Relaxed structures from a DFT study of As on O's site at the perfect basal screw dislocation in ZnO (P63mc)

They can include metastable forms and reference structures, such as a clean host or a free molecule. Learned potentials proposed many of the starting structures, and made any amorphous part.

The defect in the perfect supercell (AsO287Zn288, charge +3), relaxed in r2SCAN:
576
Lattice="16.8108 -15.6338 0 16.8108 15.6338 0 0 0 12.941" pbc="T T T"
O 20.551 -11.024 0.005
O 13.099 -8.452 0.001
O 24.252 -8.455 0.004
Zn 9.39 -7.849 0.004
Zn 14.951 -7.78 0.006
Zn 20.543 -7.776 0.001
O 9.379 -5.869 0.009
O 26.132 -5.852 -0.001
O 14.961 -5.812 0.004
O 20.548 -5.809 0
Zn 7.525 -5.259 0.015
Zn 13.093 -5.205 0.005
Zn 18.682 -5.175 -0.001
Zn 24.27 -5.2 0
O 7.468 -3.275 0.02
O 13.081 -3.23 0.01
O 18.68 -3.201 0.003
Zn 9.353 -2.639 0.016
Zn 14.949 -2.591 0.005
Zn 20.545 -2.573 0.001
O 9.305 -0.659 0.017
O 14.939 -0.611 0.006
O 20.544 -0.594 0.002
Zn 7.459 -0.025 0.038
Zn 13.069 -0.009 0.012
Zn 18.68 0.034 0.004
Zn 24.29 0.001 -0.001
O 7.422 1.94 0.014
O 13.047 1.97 0.009
O 18.679 2.022 0.006
O 24.3 1.983 -0.001
Zn 9.307 2.586 0.015
Zn 14.914 2.593 0.006
Zn 20.544 2.643 0.002
Zn 3.74 2.665 0.025
O 9.296 4.557 0.007
O 14.907 4.578 0.006
O 20.539 4.651 0.005
Zn 7.442 5.212 0.015
Zn 13.031 5.186 0.005
Zn 24.322 5.167 0.001
Zn 18.673 5.259 0.007
O 13.036 7.167 0.002
O 24.327 7.151 0.003
O 18.691 7.343 0.012
Zn 20.624 7.744 0.012
Zn 9.311 7.807 0.002
Zn 18.647 9.827 0.011
O 20.576 9.961 0.023
O 18.847 12.985 0.035
Zn 3.859 -3.501 0.05
As 2.653 -0.985 0.596
O 15.927 -13.699 1.582
Zn 17.75 -12.978 1.613
O 12.177 -11.077 1.611
O 17.759 -11.023 1.613
Zn 15.889 -10.389 1.608
Zn 21.473 -10.382 1.629
O 10.309 -8.471 1.624
O 15.891 -8.427 1.613
O 21.468 -8.425 1.619
Zn 12.172 -7.827 1.621
Zn 17.755 -7.783 1.614
Zn 23.336 -7.797 1.621
O 6.625 -5.912 1.641
O 12.171 -5.852 1.623
O 17.756 -5.813 1.617
O 23.339 -5.828 1.617
Zn 10.309 -5.238 1.63
Zn 15.892 -5.184 1.621
Zn 21.477 -5.181 1.618
Zn 27.061 -5.23 1.616
O 10.279 -3.258 1.63
O 27.079 -3.251 1.61
O 15.883 -3.21 1.622
O 21.477 -3.207 1.617
Zn 12.15 -2.617 1.627
Zn 17.747 -2.574 1.618
Zn 23.344 -2.591 1.615
Zn 28.938 -2.636 1.606
O 28.978 -0.658 1.599
O 12.127 -0.639 1.625
O 17.743 -0.594 1.617
O 23.348 -0.612 1.613
Zn 10.267 -0.025 1.628
Zn 15.874 0.015 1.623
Zn 21.483 0.024 1.615
Zn 27.101 -0.023 1.61
Zn 32.694 -0.004 1.556
O 4.611 1.87 1.609
O 10.234 1.95 1.627
O 15.867 2 1.623
O 21.484 2.011 1.612
O 27.116 1.954 1.611
Zn 6.506 2.583 1.632
Zn 12.107 2.585 1.626
Zn 17.731 2.631 1.616
Zn 23.363 2.596 1.618
Zn 28.976 2.584 1.608
O 6.502 4.544 1.624
O 12.101 4.562 1.623
O 17.733 4.633 1.609
O 23.367 4.585 1.622
Zn 10.236 5.191 1.624
Zn 15.835 5.182 1.624
Zn 21.506 5.194 1.634
Zn 27.119 5.185 1.618
O 10.237 7.167 1.619
O 15.835 7.177 1.622
O 21.513 7.211 1.637
Zn 23.431 7.735 1.637
Zn 12.101 7.791 1.62
O 12.123 9.772 1.613
Zn 15.807 10.346 1.621
O 15.847 12.35 1.588
O 4.727 -3.395 1.74
Zn 6.578 -2.682 1.658
O 1.17 -0.749 1.671
O 6.516 -0.694 1.652
Zn 17.685 7.731 1.702
O 17.719 9.786 1.665
Zn 21.595 10.226 1.796
Zn 17.652 12.823 1.792
Zn 4.734 -0.055 1.896
O 18.685 -13.666 3.209
Zn 14.97 -13.041 3.211
O 14.977 -11.075 3.215
O 20.548 -11.065 3.234
Zn 13.105 -10.436 3.227
Zn 18.688 -10.39 3.232
O 13.106 -8.463 3.234
O 24.253 -8.461 3.233
O 18.684 -8.428 3.231
Zn 9.387 -7.854 3.247
Zn 14.962 -7.801 3.234
Zn 20.546 -7.783 3.239
O 26.132 -5.855 3.232
O 14.964 -5.83 3.236
O 20.548 -5.816 3.235
Zn 13.098 -5.213 3.241
Zn 18.684 -5.178 3.233
Zn 24.27 -5.206 3.235
O 29.878 -3.265 3.223
O 13.082 -3.237 3.242
O 18.679 -3.204 3.234
O 24.276 -3.23 3.23
Zn 14.947 -2.594 3.238
Zn 20.545 -2.577 3.233
Zn 26.143 -2.619 3.228
O 9.339 -0.662 3.25
O 31.823 -0.67 3.162
O 14.935 -0.615 3.236
O 20.544 -0.597 3.23
O 26.16 -0.642 3.22
Zn 13.066 -0.01 3.242
Zn 18.676 0.025 3.234
Zn 24.293 -0.008 3.228
Zn 29.916 -0.033 3.208
O 7.428 1.933 3.241
O 29.93 1.94 3.214
O 13.046 1.968 3.242
O 18.671 2.012 3.232
O 24.302 1.973 3.23
Zn 9.309 2.582 3.245
Zn 14.914 2.591 3.242
Zn 20.548 2.604 3.238
Zn 26.175 2.578 3.227
O 9.301 4.554 3.239
O 14.911 4.575 3.241
O 20.552 4.596 3.24
O 26.187 4.556 3.232
Zn 7.444 5.202 3.238
Zn 13.034 5.182 3.241
Zn 24.321 5.166 3.249
O 13.034 7.163 3.237
Zn 9.31 7.803 3.237
O 14.914 9.76 3.244
Zn 13.036 10.386 3.239
Zn 14.91 12.987 3.244
O 9.387 -5.874 3.251
Zn 7.536 -5.258 3.278
O 7.497 -3.278 3.273
Zn 3.771 -2.665 3.306
Zn 9.371 -2.64 3.257
Zn 7.497 -0.036 3.281
Zn 3.745 2.616 3.26
Zn 18.671 5.164 3.257
O 24.328 7.148 3.263
O 18.673 7.16 3.266
Zn 20.552 7.714 3.29
Zn 14.891 7.773 3.256
O 20.542 9.701 3.311
Zn 18.694 10.322 3.304
O 18.719 12.313 3.279
O 3.756 -0.686 3.447
Zn 1.933 0.037 3.393
O 15.9 -13.689 4.827
Zn 17.744 -13.009 4.843
O 12.179 -11.08 4.839
O 17.76 -11.053 4.841
Zn 15.888 -10.415 4.837
O 15.894 -8.448 4.846
Zn 17.752 -7.789 4.846
O 17.757 -5.82 4.85
O 23.339 -5.84 4.85
O 27.076 -3.254 4.844
O 21.476 -3.212 4.849
Zn 23.345 -2.6 4.848
Zn 28.935 -2.636 4.846
O 0.907 -0.696 4.841
O 28.971 -0.658 4.809
O 17.742 -0.601 4.85
O 23.349 -0.622 4.842
Zn 21.483 0.005 4.849
Zn 27.096 -0.024 4.835
Zn 32.668 -0.025 4.829
O 27.114 1.953 4.842
Zn 28.977 2.579 4.827
O 15.878 12.356 4.834
Zn 21.474 -10.411 4.858
O 10.314 -8.475 4.861
O 21.466 -8.445 4.852
Zn 12.177 -7.833 4.852
Zn 23.334 -7.812 4.853
O 6.562 -5.881 4.87
O 12.175 -5.857 4.858
Zn 10.313 -5.239 4.871
Zn 15.892 -5.191 4.852
Zn 21.479 -5.187 4.851
Zn 27.058 -5.232 4.851
O 4.699 -3.296 4.905
O 10.29 -3.261 4.873
O 15.881 -3.216 4.854
Zn 6.567 -2.655 4.889
Zn 12.157 -2.617 4.863
Zn 17.746 -2.58 4.85
O 6.563 -0.673 4.897
O 12.136 -0.64 4.862
Zn 10.275 -0.024 4.872
Zn 15.869 0.003 4.856
O 4.664 1.96 4.873
O 10.236 1.951 4.862
O 15.856 1.983 4.859
O 21.485 1.988 4.851
Zn 6.542 2.6 4.874
Zn 12.109 2.584 4.86
Zn 17.726 2.59 4.861
Zn 23.363 2.579 4.851
O 6.519 4.564 4.86
O 12.102 4.561 4.859
O 17.723 4.576 4.864
O 23.371 4.56 4.859
Zn 10.236 5.188 4.858
Zn 15.847 5.176 4.863
Zn 21.504 5.159 4.874
Zn 27.122 5.182 4.85
O 21.514 7.144 4.883
O 10.236 7.164 4.854
O 15.851 7.162 4.859
Zn 12.1 7.785 4.858
Zn 17.715 7.758 4.889
Zn 23.383 7.768 4.87
O 17.717 9.743 4.883
O 12.115 9.765 4.851
Zn 15.847 10.37 4.863
Zn 21.512 10.361 4.91
Zn 17.738 12.963 4.895
Zn 4.736 -0.001 5
Zn 14.948 -13.042 6.439
O 31.729 -0.673 6.415
O 26.15 -0.646 6.443
Zn 1.863 -0.017 6.415
Zn 29.863 -0.027 6.444
O 18.684 -13.682 6.451
O 14.971 -11.072 6.454
O 20.541 -11.055 6.477
Zn 13.1 -10.436 6.457
Zn 18.68 -10.396 6.456
O 13.107 -8.463 6.468
O 24.254 -8.457 6.472
O 18.679 -8.432 6.464
Zn 9.377 -7.85 6.472
Zn 14.963 -7.806 6.46
Zn 20.544 -7.789 6.467
O 9.366 -5.869 6.48
O 26.13 -5.857 6.468
O 14.968 -5.834 6.468
O 20.548 -5.819 6.468
Zn 7.505 -5.256 6.489
Zn 13.102 -5.215 6.473
Zn 18.686 -5.175 6.463
Zn 24.268 -5.209 6.467
O 7.491 -3.274 6.503
O 29.876 -3.269 6.458
O 13.086 -3.24 6.479
O 18.678 -3.202 6.469
O 24.273 -3.234 6.466
Zn 3.744 -2.66 6.498
Zn 9.363 -2.639 6.488
Zn 14.95 -2.596 6.472
Zn 20.547 -2.584 6.468
Zn 26.141 -2.623 6.462
O 3.713 -0.679 6.528
O 9.346 -0.66 6.495
O 14.938 -0.62 6.475
O 20.549 -0.606 6.47
Zn 7.5 -0.028 6.514
Zn 13.071 -0.01 6.48
Zn 18.677 0.003 6.473
Zn 24.284 -0.013 6.46
O 7.445 1.944 6.495
O 29.904 1.948 6.453
O 13.044 1.967 6.479
O 18.672 1.985 6.476
O 24.298 1.965 6.467
Zn 3.734 2.619 6.486
Zn 9.322 2.586 6.485
Zn 14.914 2.589 6.478
Zn 20.545 2.584 6.475
Zn 26.166 2.582 6.453
O 9.307 4.557 6.479
O 14.91 4.57 6.478
O 20.543 4.568 6.48
O 26.18 4.56 6.463
Zn 7.45 5.206 6.479
Zn 13.037 5.182 6.476
Zn 18.672 5.172 6.481
Zn 24.314 5.18 6.473
O 13.041 7.162 6.473
O 18.683 7.159 6.485
O 24.318 7.161 6.483
Zn 9.311 7.802 6.472
Zn 14.904 7.775 6.477
Zn 20.555 7.757 6.485
O 20.541 9.742 6.494
O 14.914 9.758 6.472
Zn 13.042 10.385 6.469
Zn 18.675 10.353 6.488
O 18.694 12.336 6.481
Zn 14.923 12.985 6.457
Zn 17.725 -13.014 8.04
O 0.874 -0.698 7.955
O 28.917 -0.664 8.041
Zn 32.633 -0.029 8.034
O 15.882 -13.687 8.067
O 12.167 -11.07 8.073
O 17.754 -11.055 8.074
Zn 15.883 -10.402 8.067
Zn 21.479 -10.393 8.083
O 10.309 -8.469 8.088
O 15.893 -8.436 8.081
O 21.469 -8.431 8.086
Zn 12.172 -7.829 8.079
Zn 17.746 -7.764 8.067
Zn 23.337 -7.801 8.088
O 6.551 -5.87 8.106
O 12.172 -5.853 8.089
O 17.755 -5.799 8.081
O 23.339 -5.831 8.087
Zn 10.31 -5.238 8.09
Zn 15.888 -5.181 8.084
Zn 21.478 -5.18 8.083
Zn 27.058 -5.232 8.086
O 4.681 -3.274 8.116
O 10.29 -3.26 8.104
O 27.069 -3.255 8.082
O 15.88 -3.208 8.093
O 21.476 -3.207 8.088
Zn 6.556 -2.651 8.106
Zn 12.158 -2.618 8.095
Zn 17.749 -2.582 8.091
Zn 23.347 -2.599 8.085
Zn 28.933 -2.641 8.074
O 6.528 -0.664 8.129
O 12.142 -0.641 8.101
O 17.744 -0.603 8.096
O 23.354 -0.62 8.084
Zn 4.686 -0.016 8.072
Zn 10.286 -0.023 8.107
Zn 15.871 -0.001 8.095
Zn 21.486 0.003 8.09
Zn 27.055 -0.019 8.067
O 4.644 1.95 8.118
O 10.24 1.952 8.107
O 15.856 1.979 8.095
O 21.488 1.986 8.094
O 27.091 1.957 8.076
Zn 6.525 2.598 8.106
Zn 12.114 2.586 8.099
Zn 17.726 2.588 8.091
Zn 23.364 2.583 8.084
Zn 28.948 2.591 8.056
O 6.515 4.563 8.098
O 12.104 4.562 8.095
O 17.722 4.573 8.094
O 23.369 4.565 8.087
Zn 10.239 5.19 8.097
Zn 15.849 5.183 8.092
Zn 21.503 5.17 8.086
Zn 27.109 5.188 8.08
O 10.237 7.166 8.091
O 15.855 7.169 8.094
O 21.509 7.156 8.094
Zn 12.102 7.786 8.088
Zn 17.719 7.775 8.081
Zn 23.379 7.776 8.091
O 12.115 9.765 8.085
O 17.721 9.761 8.101
Zn 15.844 10.374 8.083
Zn 21.502 10.376 8.079
O 15.864 12.357 8.078
Zn 17.723 12.962 8.067
Zn 1.84 0.009 9.444
Zn 14.899 -13.009 9.642
Zn 18.688 -10.322 9.647
O 31.657 -0.672 9.612
O 18.659 -13.663 9.706
O 14.956 -11.046 9.684
O 20.532 -11.024 9.707
Zn 13.078 -10.421 9.69
O 13.099 -8.451 9.701
O 18.684 -8.374 9.686
O 24.254 -8.449 9.708
Zn 9.384 -7.848 9.703
Zn 14.952 -7.783 9.685
Zn 20.556 -7.763 9.7
O 9.379 -5.867 9.711
O 26.13 -5.852 9.705
O 14.961 -5.815 9.701
O 20.552 -5.798 9.705
Zn 7.529 -5.248 9.697
Zn 13.093 -5.208 9.708
Zn 18.682 -5.176 9.705
Zn 24.268 -5.203 9.705
O 7.487 -3.266 9.725
O 29.869 -3.27 9.698
O 13.081 -3.232 9.717
O 18.68 -3.201 9.71
O 24.273 -3.228 9.706
Zn 3.733 -2.664 9.71
Zn 9.368 -2.643 9.718
Zn 14.948 -2.594 9.713
Zn 20.546 -2.578 9.708
Zn 26.141 -2.618 9.699
O 3.682 -0.668 9.704
O 9.344 -0.663 9.728
O 14.938 -0.615 9.718
O 20.548 -0.597 9.711
O 26.153 -0.639 9.7
Zn 7.515 -0.032 9.716
Zn 13.07 -0.01 9.722
Zn 18.678 0.022 9.713
Zn 24.285 -0.004 9.704
Zn 29.801 -0.016 9.657
O 7.429 1.936 9.735
O 13.047 1.968 9.719
O 18.673 2.009 9.719
O 24.297 1.976 9.708
O 29.874 1.956 9.683
Zn 9.314 2.586 9.72
Zn 14.916 2.589 9.711
Zn 20.55 2.602 9.708
Zn 26.169 2.584 9.7
Zn 3.701 2.667 9.691
O 9.3 4.557 9.714
O 14.911 4.572 9.709
O 20.553 4.593 9.714
O 26.182 4.563 9.703
Zn 7.449 5.218 9.709
Zn 13.037 5.184 9.712
Zn 18.675 5.166 9.697
Zn 24.316 5.175 9.698
O 13.038 7.166 9.708
O 18.678 7.159 9.694
O 24.323 7.158 9.699
Zn 20.545 7.75 9.68
Zn 9.313 7.807 9.707
Zn 14.896 7.785 9.698
O 20.523 9.742 9.683
O 14.919 9.769 9.708
Zn 13.039 10.385 9.701
Zn 18.667 10.386 9.69
O 18.676 12.372 9.717
Zn 14.909 12.989 9.681
O 0.713 -0.598 10.965
Zn 4.825 0.114 11.006
Zn 17.603 -12.781 11.152
Zn 32.492 0.047 11.204
Zn 21.578 10.271 11.196
Zn 17.684 13.103 11.217
O 15.849 -13.628 11.28
O 12.175 -11.068 11.317
O 17.725 -10.884 11.272
Zn 21.468 -10.376 11.322
Zn 15.823 -10.336 11.304
O 10.309 -8.467 11.324
O 15.873 -8.385 11.317
O 21.466 -8.418 11.321
Zn 12.173 -7.824 11.322
Zn 17.749 -7.78 11.319
Zn 23.338 -7.798 11.327
O 6.604 -5.891 11.331
O 12.171 -5.848 11.328
O 17.755 -5.807 11.323
O 23.34 -5.828 11.325
Zn 10.309 -5.237 11.331
Zn 15.888 -5.187 11.323
Zn 21.479 -5.176 11.326
Zn 27.058 -5.227 11.321
O 4.695 -3.329 11.293
O 10.279 -3.257 11.343
O 15.882 -3.21 11.329
O 21.477 -3.203 11.326
O 27.073 -3.249 11.319
Zn 6.566 -2.668 11.337
Zn 12.15 -2.615 11.334
Zn 17.747 -2.575 11.327
Zn 23.345 -2.589 11.322
Zn 28.931 -2.631 11.31
O 28.957 -0.652 11.315
O 12.129 -0.638 11.338
O 17.745 -0.595 11.331
O 23.349 -0.611 11.324
Zn 15.876 0.015 11.331
Zn 21.483 0.023 11.329
Zn 27.08 -0.018 11.318
O 4.626 1.973 11.333
O 10.233 1.953 11.34
O 15.869 2 11.331
O 21.484 2.009 11.336
O 27.106 1.959 11.318
Zn 6.541 2.632 11.344
Zn 12.108 2.586 11.333
Zn 17.733 2.63 11.333
Zn 23.362 2.598 11.322
Zn 28.965 2.592 11.316
O 6.507 4.58 11.33
O 12.1 4.564 11.329
O 17.736 4.631 11.345
O 23.363 4.587 11.323
Zn 10.235 5.191 11.332
Zn 15.837 5.175 11.326
Zn 21.504 5.202 11.316
Zn 27.115 5.189 11.32
O 10.236 7.166 11.326
O 15.837 7.166 11.323
O 21.508 7.218 11.323
Zn 17.685 7.728 11.256
Zn 12.099 7.789 11.323
Zn 23.42 7.752 11.321
O 12.116 9.769 11.321
O 17.721 9.762 11.305
Zn 15.84 10.395 11.313
O 15.895 12.379 11.317
O 6.503 -0.678 11.355
Zn 10.27 -0.021 11.352
Zn 1.716 0.541 12.081
O 18.609 -13.376 12.808
Zn 14.948 -13.007 12.93
O 14.97 -11.046 12.931
Zn 13.09 -10.423 12.937
Zn 18.678 -10.381 12.93
O 18.681 -8.415 12.936
O 29.883 -3.259 12.926
O 24.275 -3.225 12.94
Zn 26.141 -2.615 12.937
O 26.158 -0.637 12.938
O 31.794 -0.649 12.903
Zn 29.881 -0.019 12.925
O 29.918 1.952 12.928
Zn 26.175 2.581 12.938
O 26.187 4.56 12.939
Zn 14.893 7.78 12.937
O 14.924 9.767 12.928
Zn 13.04 10.391 12.933
Zn 14.913 13.006 12.905
